DFT results

the bimolecular surface reaction of Al(CH3)3F and MoO2F adsorbates to Al(CH3)2F and MoO2(CH3)F adsorbates on the (110) face of molybdenum was studied in optB88-vdW//rev-vdW-DF2 (remark: this method puts whole depositions too far uphill; a pose with a barely broken bond is lower), where its ΔE_r (each adsorbed species calculated separately) equals -0.47 eV.
The reaction O-H* + RuCpEt(CO)2 → O-Ru(C5H5)(CO)2* + C2H6 (RuCpEt(CO)2 = dicarbonyl(cyclopentadienyl)(ethyl)ruthenium) on beta-Si3N4 (0001) with 6.0 OH and 6.0 NH groups per nm² (slab cell with a surface area of 1.50 nm²) was studied in HSE06-D3(BJ)//r2SCAN+rVV10 (remark: not checked against measurements; the slab has a lower form), where its final-state energy with products adsorbed, relative to reactants at infinite separation equals -1.15 eV, its ΔE_r for non-interacting reactants going to non-interacting products equals -0.86 eV and its ΔE_des (gaseous product) equals 0.29 eV.
Within r2SCAN on r2SCAN+rVV10 geometries, the reaction Si-O + HF → Si-F + H-O of one molecule with one Si-O bond in amorphous SiO2 of ordinary density, built by bond switching (at one 1.61 Å bond picked as typical, with the attacked Si bonded to 4 O, and the leaving O to 2 Si at an angle of 141° to the bond) (remark: the same calculation in r2SCAN+rVV10 missed its lab check on reaction energies; the glass is a bond-switching model) is found to have an E(product) − E(empty glass) − E(free molecule) of 0.30 eV.
The reaction AcOH → OAc* + H* (by O-H scission; AcOH = acetic acid) on clean Ru(0001) surface (slab cell with a surface area of 1.01 nm²) was studied in rev-vdW-DF2//r2SCAN+rVV10 (remark: not checked against measurements), where its ΔE, separated reactants → adsorbed products, annealed surface equals -1.93 eV.
Within RPBE//rev-vdW-DF2, the reaction WOBr3* → WOBr2* + Br* on W(110) (remark: this method puts whole depositions too far uphill; a bond is so stretched that an adsorbate may be little more than its pieces) is found to have a ΔE_r (each adsorbed species calculated separately) of -0.28 eV.
Within r2SCAN+rVV10//rev-vdW-DF2, the reaction SiN(CH3)2* + H* → HN(CH3)2* + Si* on Si-terminated C49-TiSi2(021) (axes a < c < b) (remark: not checked against measurements) is found to have a ΔE_r (each adsorbed species calculated separately) of 0.44 eV.
Within optB88-vdW//rev-vdW-DF2, the CHCHCHCHC* fragmentation step giving CHCHCH* + CHC* on an IrAl(110) slab with an Al/Ir mixed termination (remark: not checked against measurements) is found to have a ΔE_r (each adsorbed species calculated separately) of -0.08 eV.
Rh–ring bond cleavage in adsorbed Rh(cyclo[C(CHCH3)CHCHCHCH]) on Rh(211), giving Rh* and cyclo[C(CHCH3)CHCHCHCH]* was studied in r2SCAN+rVV10//rev-vdW-DF2 (remark: this method puts whole depositions too far uphill; the slab's lower magnetic state isn't used), where its ΔE_r (each adsorbed species calculated separately) equals 0.11 eV.
Within r2SCAN+rVV10//rev-vdW-DF2, the reaction Ti(CH3)CpCl2* → TiCpCl2* + CH3* on Al-terminated Al3Ti(110) (remark: this method puts whole depositions too far uphill; may include the slab's own magnetism) is found to have a ΔE_r (each adsorbed species calculated separately) of -0.82 eV.
Within RPBE//rev-vdW-DF2, the reaction SiH2SiH2* → 2 SiH2* on Si-terminated MnP-type RhSi(011) (axes b < a < c) (remark: not checked against measurements) is found to have a ΔE_r (each adsorbed species calculated separately) of -0.20 eV.
The reaction Si-O + HCl → Si-Cl + H-O of one molecule with one Si-O bond in porous organosilica glass (SiCOH) with Me/Si = 2/3 (simulation cell: Si27C18O45H54) (for one representative 1.62 Å Si–O bond, attacked Si coordinated by 3 O and 1 C, leaving O by 2 Si, Si–O–Si angle 150°) was studied in r2SCAN+rVV10 (remark: this method missed its lab check on reaction energies; the glass is a bond-switching model), where its E(product) − E(empty glass) − E(free molecule) equals 0.38 eV.
The reaction Hf(NEtMe)4 → Hf(NEtMe)3* + NEtMe* (dissociative adsorption) on Si(100)-p(2×2) with tilted dimers and no adsorbates (lateral cell area of 1.18 nm²) was studied in rev-vdW-DF2//r2SCAN+rVV10 (remark: not checked against measurements; other bonds change too), where its product energy referenced to the separated reactants equals -3.36 eV.
Within optB88-vdW//r2SCAN+rVV10, the reaction AlMe2(OiPr) → C5H12AlO* + H* (by C-H scission, with the H going to the surface's N; AlMe2(OiPr) = isopropoxodimethylaluminium) on clean TiN(100) (slab cell with a surface area of 1.16 nm²) (remark: not checked against measurements) is found to have a final-state energy with products adsorbed, relative to reactants at infinite separation of -1.30 eV.
Within r2SCAN+rVV10//rev-vdW-DF2, the splitting of adsorbed C2H5 into adsorbed CH3CH and one hydrogen adatom on the nitrogen-terminated (10-11) plane of epsilon-phase TaN (remark: not checked against measurements) is found to have a ΔE_r (each adsorbed species calculated separately) of -0.52 eV.
Within optB88-vdW//rev-vdW-DF2, BHOC(CF3)(CHC(CF3)(O))(ads) → BOC(CF3)(CHC(CF3)(O))(ads) + H(ads) on Ir(211) (remark: not checked against measurements) is found to have a ΔE_r (each adsorbed species calculated separately) of -1.00 eV.
Within RPBE//rev-vdW-DF2, the reaction Cu(acac)2* → Cu(acac)* + acac* on Al-terminated θ-CuAl2(001) (acac: acetylacetonate) (remark: this method puts whole depositions too far uphill; a bond is so stretched that an adsorbate may be little more than its pieces; the surface itself rearranges) is found to have a ΔE_r (each adsorbed species calculated separately) of -1.47 eV.